Simulation summary

Formula & Space group & Method & Remark & Formation energy referenced to the Pnma phases of CsBaI$_3$ and RbBaI$_3$ [meV/atom] \\
\hline
ordered Cs$_{0.75}$Rb$_{0.25}$BaI$_3$ & Pm & vdW-DF-C09 & doubtful: it includes the strain energy of another functional's geometry & 0.424 \\